First-principles data

amorphous HfO2 with 6.7 OH per 100 Å² of surface, reaction O-H* + GaMe3 → O-GaMe2* + CH4 (GaMe3 = trimethylgallium) at a full inhibitor layer of aniline (bound by aniline + OH* → C6H6N* + H2O; 4.2 per nm²), less one molecule per cell,, A = 1.19 nm², P = 10 Pa / transition-state theory on HSE06-D3(BJ)//r²SCAN+rVV10 (remark: not checked against measurements; one patch of a glass that a learned potential made; with estimated vibrations) / common logarithm of the net per-site reaction rate in s⁻¹ at 150 °C, competition from other reactions ignored -1.1 / common logarithm of the net per-site reaction rate in s⁻¹ at 250 °C, competition from other reactions ignored -1.5 / common logarithm of the net per-site reaction rate in s⁻¹ at 350 °C, competition from other reactions ignored -1.8